According to r2SCAN+rVV10, the reaction RuO4 → RuO3* + O* (dissociative adsorption) on bare Ir(111) (1.02 nm² cell) has a q<sub>Bader</sub> of the reacting Ru atom at the TS of 1.89 e and a q<sub>Bader</sub> of the reacting O atom at the TS of -0.84 e.